First-principles data

DD-PBE0 on HSE06 geometries predicts that a palladium dopant on an aluminum site in wurtzite aluminum nitride (charge -1, spin 1, about Cs symmetry, nucleus: Al with 4 N at 1.84 to 1.90 Å, 3.17 Å from the atom with the most spin, mean of 2 alike) (remark: the isotropic part lacks core polarization) has an isotropic ²⁷Al HFCC of -5.12 MHz and a b(²⁷Al) = (A_∥ − A_iso)/2 of 0.37 MHz.